Within r2SCAN, TiCrGeC [P-3m1] is found to have a bulk resistivity times mean free path along the axis where the product is largest of 43.4 ×10⁻¹⁶ Ω m². Within r2SCAN, Sc [R-3m] is found to have a bulk resistivity times mean free path along the axis where the product is largest of 82.0 ×10⁻¹⁶ Ω m². Within r2SCAN, Sc4MgSnC2 [P-6m2] is found to have a bulk resistivity times mean free path along the axis where the product is largest of 779 ×10⁻¹⁶ Ω m². Rh3PdSb2 [Pmc21] was studied in r2SCAN, where its bulk resistivity times mean free path along the axis where the product is largest equals 42.9 ×10⁻¹⁶ Ω m². HfPd [Cmcm] was studied in r2SCAN, where its bulk resistivity times mean free path along the axis where the product is largest equals 18.8 ×10⁻¹⁶ Ω m². Within r2SCAN, Ni2MnGa [I4/mmm] is found to have a bulk resistivity times mean free path along the axis where the product is largest of 12.5 ×10⁻¹⁶ Ω m² and a degree of transport spin polarisation of 60 %. Within r2SCAN, ordered Ba0.5Sr0.5Sn3 [R-3m] is found to have a bulk resistivity times mean free path along the axis where the product is largest of 30.4 ×10⁻¹⁶ Ω m². Within r2SCAN, Y3Al3Sn2 [Cmcm] is found to have a bulk resistivity times mean free path along the axis where the product is largest of 40.5 ×10⁻¹⁶ Ω m².